Formula  Case  Theory  Remark  Result
amorphous In-Ga-Zn-O (In:Ga:Zn = 3:1:1)  O atom (bonded to 3 In and 1 Ga; 3.04 Å from the defect) at interstitial H (charge -1; as a hydroxyl; nearest metals Ga at 2.5 Å, In at 2.7 Å, Ga at 2.7 Å, In at 2.9 Å and Ga at 3.1 Å)  HSE06 on r²SCAN geometries  such values missed their lab check; a learned potential made the glass; it may ionize in a larger cell; metals trap two of the electrons, and in HSE06 such forms are almost never as stable as charge +1; includes a lasting rearrangement of the glass  ¹⁷O C_Q 2.08 MHz
amorphous Ga-Zn oxide (Ga:Zn = 5:1)  O atom (bonded to 3 Ga at 1.85 to 1.97 Å), defect-free, quenched sample 3  r²SCAN with semicore states  such values missed their lab check; a learned potential made the glass  ¹⁷O C_Q 3.48 MHz
amorphous In-Ga-Zn-O (In:Ga:Zn = 1:3:6)  O atom (bonded to 4 Zn; 3.12 Å from the defect) at two interstitial H from a split H2 (charge 0; as one H on metal and a hydroxyl; the metals nearest to either H are Zn at 1.7 Å, Zn at 1.8 Å, Ga at 2.3 Å, Zn at 2.5 Å and In at 2.7 Å)  LAK on r²SCAN geometries  such values missed their lab check; a learned potential made the glass  ¹⁷O C_Q 1.75 MHz
amorphous In-Ga-Zn-O (In:Ga:Zn = 1:4:1)  O atom (bonded to 3 Ga at 1.83 to 1.94 Å), defect-free quenched configuration #3  LAK on r²SCAN geometries  such values missed their lab check; a learned potential made the glass  ¹⁷O C_Q 4.23 MHz
non-crystalline In-Ga oxide of metal composition In:Ga = 1:1  O atom (bonded to 1 In and 2 Ga; 3.97 Å from the defect) at interstitial H (charge -1; as H on metal; nearest metals In at 1.8 Å, In at 2.2 Å, In at 2.5 Å, Ga at 3.0 Å and Ga at 3.2 Å)  r²SCAN  such values missed their lab check; a learned potential made the glass; usually not the lowest form at this charge  ¹⁷O C_Q 4.12 MHz; quadrupole asymmetry parameter η 0.44
non-crystalline In-Ga oxide of metal composition In:Ga = 3:1  O atom (bonded to 4 In; 2.70 Å from the defect) at interstitial H (charge -1; as a hydroxyl; nearest metals In at 2.6 Å, In at 2.6 Å, In at 2.9 Å, In at 3.2 Å and In at 3.5 Å)  r²SCAN  such values missed their lab check; a learned potential made the glass; metals trap two of the electrons, and in HSE06 such forms are almost never as stable as charge +1  ¹⁷O C_Q 2.69 MHz; quadrupole asymmetry parameter η 0.69
non-crystalline In-Ga oxide of metal composition In:Ga = 1:5  O atom (bonded to 1 In and 2 Ga; 3.50 Å from the defect) at interstitial H (charge -1; as H on metal; nearest metals Ga at 1.5 Å, Ga at 3.0 Å, Ga at 3.0 Å, Ga at 3.2 Å and Ga at 3.3 Å)  r²SCAN  such values missed their lab check; a learned potential made the glass; usually not the lowest form at this charge  ¹⁷O C_Q 5.99 MHz; quadrupole asymmetry parameter η 0.31
amorphous In-Zn oxide (In:Zn = 1:2)  O atom (bonded to 1 In and 2 Zn; to 1 In and 3 Zn without the defect; 2.19 Å from the defect) at an O vacancy (charge 0; the missing O was bonded to 1 In and 3 Zn; nearest metals Zn at 1.7 Å, Zn at 1.8 Å, In at 2.2 Å, Zn at 2.7 Å and In at 3.0 Å)  LAK on r²SCAN geometries  such values missed their lab check; a learned potential made the glass; it may ionize in a larger cell; includes a lasting rearrangement of the glass  ¹⁷O C_Q 3.81 MHz
amorphous In-Zn oxide (In:Zn = 1:1)  O atom (bonded to 1 In and 3 Zn; 3.29 Å from the defect) at an O vacancy with one H 2.0 Å away (charge -1; as H on metal; the missing O was bonded to 1 In and 3 Zn; the metals nearest to the vacant site are In at 1.6 Å, Zn at 1.9 Å, Zn at 2.1 Å, Zn at 2.6 Å and Zn at 3.3 Å)  HSE06 on r²SCAN geometries  such values missed their lab check; a learned potential made the glass; it may ionize in a larger cell; metals trap two of the electrons, and in HSE06 such forms are almost never as stable as charge +1  ¹⁷O C_Q 3.05 MHz
non-crystalline In-Zn oxide of metal composition In:Zn = 5:1  O atom (bonded to 2 In and 2 Zn; 2.55 Å from the defect) at interstitial H (charge +1; as a hydroxyl; nearest metals Zn at 2.5 Å, In at 2.6 Å, In at 2.6 Å, In at 3.0 Å and Zn at 3.2 Å)  HSE06 on r²SCAN geometries  such values missed their lab check; a learned potential made the glass; the sign means little, as η is near 1  ¹⁷O C_Q -1.90 MHz
amorphous In-Ga-Zn oxide (In:Ga:Zn = 5:1:3)  O atom (bonded to 2 In, 1 Ga and 1 Zn; 2.60 Å from the defect) at an O vacancy holding one H (charge -1; as H on metal; the missing O was bonded to 3 In and 1 Zn; nearest metals In at 1.6 Å, In at 2.0 Å, Zn at 2.1 Å, In at 2.7 Å and In at 3.4 Å)  r²SCAN  such values missed their lab check; a learned potential made the glass; it may ionize in a larger cell; metals trap two of the electrons, and in HSE06 such forms are almost never as stable as charge +1  ¹⁷O C_Q -2.24 MHz; quadrupole asymmetry parameter η 0.52
non-crystalline Ga-Zn oxide of metal composition Ga:Zn = 2:1  O atom (bonded to 2 Ga and 1 Zn at 1.84 to 1.99 Å) (the lower in coupling of 2 such), defect-free quenched configuration #4  LAK on r²SCAN geometries  such values missed their lab check; a learned potential made the glass  ¹⁷O C_Q 3.98 MHz
amorphous In-Ga-Zn-O (In:Ga:Zn = 2:1:2)  O atom (neighbours Zn at 1.95 Å (which has 4 O), Ga at 2.07 Å (5 O), In at 2.21 Å (6 O), In at 2.29 Å (6 O); 3.53 Å from the defect) at an O vacancy holding one H (charge +1; as H on metal; the missing O was bonded to 2 Ga and 1 Zn; nearest metals Ga at 1.7 Å, Zn at 2.1 Å, Ga at 2.8 Å, Zn at 2.9 Å and In at 3.4 Å)  LAK on r²SCAN geometries  such values missed their lab check; a learned potential made the glass; includes a lasting rearrangement of the glass  ¹⁷O C_Q -2.02 MHz; quadrupole asymmetry parameter η 0.52
Ga₂O₃ with an amorphous structure  O atom (bonded to 3 Ga; 2.51 Å from the defect) at an O vacancy with one H 3.0 Å away (charge -1; as H on metal; the missing O was bonded to 3 Ga; the metals nearest to the vacant site are Ga at 1.0 Å, Ga at 1.8 Å, Ga at 2.5 Å, Ga at 3.0 Å and Ga at 3.2 Å)  LAK on r²SCAN geometries  such values missed their lab check; a learned potential made the glass; metals trap two of the electrons; includes a lasting rearrangement of the glass  ¹⁷O C_Q 5.83 MHz
non-crystalline In-Ga oxide of metal composition In:Ga = 1:2  O atom (bonded to 3 In and 1 Ga; 3.69 Å from the defect) at interstitial H (charge -1; as H on metal; nearest metals In at 1.7 Å, In at 2.3 Å, Ga at 3.0 Å, In at 3.1 Å and Ga at 3.1 Å)  r²SCAN  such values missed their lab check; a learned potential made the glass; usually not the lowest form at this charge  ¹⁷O C_Q -2.49 MHz; quadrupole asymmetry parameter η 0.61
non-crystalline In-Zn oxide of metal composition In:Zn = 2:1  O atom (bonded to 2 In and 2 Zn; 2.88 Å from the defect) at interstitial H (charge -1; as a hydroxyl; nearest metals Zn at 2.4 Å, Zn at 2.5 Å, Zn at 2.5 Å, Zn at 2.6 Å and In at 3.0 Å)  LAK on r²SCAN geometries  such values missed their lab check; a learned potential made the glass; it may ionize in a larger cell; metals trap two of the electrons, and in HSE06 such forms are almost never as stable as charge +1  ¹⁷O C_Q -2.33 MHz
non-crystalline Ga-Zn oxide of metal composition Ga:Zn = 1:2  O atom (bonded to 2 Ga and 1 Zn; to 2 Ga and 2 Zn without the defect; 3.07 Å from the defect) at an O vacancy (charge 0; the missing O was bonded to 4 Zn; nearest metals Zn at 1.4 Å, Zn at 1.4 Å, Zn at 1.7 Å, Zn at 3.1 Å and Zn at 3.4 Å)  HSE06 on r²SCAN geometries  such values missed their lab check; a learned potential made the glass  ¹⁷O C_Q 3.95 MHz
non-crystalline Ga-Zn oxide of metal composition Ga:Zn = 1:5  O atom (bonded to 4 Zn; to 5 Zn without the defect; 3.94 Å from the defect) at interstitial H (charge -1; as a hydroxyl; nearest metals Zn at 2.4 Å, Zn at 2.5 Å, Zn at 2.5 Å, Zn at 2.8 Å and Zn at 3.1 Å)  LAK on r²SCAN geometries  such values missed their lab check; a learned potential made the glass; it may ionize in a larger cell; metals trap two of the electrons, and in HSE06 such forms are almost never as stable as charge +1; the sign means little, as η is near 1  ¹⁷O C_Q 3.27 MHz
amorphous In-Ga-Zn-O (In:Ga:Zn = 1:1:4)  O atom (bonded to 1 Ga and 3 Zn; 2.79 Å from the defect) at an O vacancy (charge +2; the missing O was bonded to 1 Ga and 3 Zn; nearest metals Ga at 1.8 Å, Zn at 2.0 Å, Zn at 2.3 Å, Zn at 2.5 Å and Ga at 2.9 Å)  r²SCAN  such values missed their lab check; a learned potential made the glass  ¹⁷O C_Q -2.78 MHz; quadrupole asymmetry parameter η 0.31
amorphous In-Ga-Zn-O (In:Ga:Zn = 2:3:1)  O atom (bonded to 3 Ga; 3.72 Å from the defect) at an O vacancy holding two H (charge +2; as one H on metal and a hydroxyl; the missing O was bonded to 1 In and 2 Ga; nearest metals Ga at 1.8 Å, In at 2.2 Å, Ga at 2.5 Å, Ga at 3.4 Å and Ga at 3.8 Å)  LAK on r²SCAN geometries  such values missed their lab check; a learned potential made the glass  ¹⁷O C_Q 5.89 MHz
non-crystalline Ga-Zn oxide of metal composition Ga:Zn = 1:1  O atom (bonded to 2 Ga and 1 Zn; 3.67 Å from the defect) at an O vacancy with one H 2.8 Å away (charge -1; as H on metal; the missing O was bonded to 2 Ga and 1 Zn; the metals nearest to the vacant site are Ga at 1.5 Å, Zn at 1.9 Å, Ga at 2.1 Å, Zn at 3.3 Å and Ga at 3.4 Å)  HSE06 on r²SCAN geometries  such values missed their lab check; a learned potential made the glass; metals trap two of the electrons  ¹⁷O C_Q 5.98 MHz
amorphous In-Ga-Zn oxide (In:Ga:Zn = 2:1:3)  O atom (bonded to 2 In and 2 Zn at 1.93 to 2.19 Å), defect-free, quenched sample 7  r²SCAN with semicore states  such values missed their lab check; a learned potential made the glass; the sign means little, as η is near 1  ¹⁷O C_Q 2.31 MHz
amorphous In-Ga-Zn-O (In:Ga:Zn = 4:1:1)  O atom (bonded to 1 In, 1 Ga and 1 Zn; to 2 In, 1 Ga and 1 Zn without the defect; 1.79 Å from the defect) at an O vacancy (charge +2; the missing O was bonded to 3 In and 1 Ga; nearest metals Ga at 2.3 Å, In at 2.6 Å, In at 2.6 Å, In at 2.6 Å and Zn at 2.7 Å)  LAK on r²SCAN geometries  such values missed their lab check; a learned potential made the glass  ¹⁷O C_Q -3.16 MHz
amorphous In-Ga oxide (In:Ga = 2:1)  O atom (bonded to 1 In and 2 Ga; 3.94 Å from the defect) at interstitial H (charge -1; as a hydroxyl; nearest metals Ga at 2.6 Å, In at 2.7 Å, In at 2.7 Å, In at 2.8 Å and Ga at 3.0 Å)  HSE06 on r²SCAN geometries  such values missed their lab check; a learned potential made the glass; it may ionize in a larger cell; metals trap two of the electrons, and in HSE06 such forms are almost never as stable as charge +1  ¹⁷O C_Q 3.45 MHz
amorphous phase of InGaZnO₄ (3 K/ps quench)  O atom (bonded to 1 In, 1 Ga and 1 Zn; 3.08 Å from the defect) at an O vacancy with one H 3.7 Å away (charge -1; as H on metal; the missing O was bonded to 1 In, 1 Ga and 2 Zn; the metals nearest to the vacant site are Ga at 1.2 Å, Ga at 1.7 Å, Ga at 2.8 Å, Zn at 3.0 Å and In at 3.3 Å)  r²SCAN  such values missed their lab check; a learned potential made the glass; it may ionize in a larger cell; metals trap two of the electrons, and in HSE06 such forms are almost never as stable as charge +1  ¹⁷O C_Q 5.29 MHz; quadrupole asymmetry parameter η 0.47
amorphous In-Ga-Zn-O (In:Ga:Zn = 1:2:1)  O atom (bonded to 1 In, 2 Ga and 1 Zn; 2.70 Å from the defect) at an O vacancy (charge 0; the missing O was bonded to 1 In, 1 Ga and 1 Zn; nearest metals Ga at 1.7 Å, Zn at 1.7 Å, In at 2.9 Å, Ga at 3.1 Å and Ga at 3.2 Å)  r²SCAN  such values missed their lab check; a learned potential made the glass; includes a lasting rearrangement of the glass  ¹⁷O C_Q 2.51 MHz; quadrupole asymmetry parameter η 0.74
amorphous In-Ga-Zn-O (In:Ga:Zn = 3:2:1)  O atom (bonded to 3 In and 1 Ga; 3.07 Å from the defect) at an O vacancy (charge 0; the missing O was bonded to 1 In, 1 Ga and 1 Zn; nearest metals In at 1.8 Å, Ga at 2.5 Å, Zn at 2.6 Å, Zn at 2.7 Å and In at 3.3 Å)  LAK on r²SCAN geometries  such values missed their lab check; a learned potential made the glass; it may ionize in a larger cell  ¹⁷O C_Q 2.32 MHz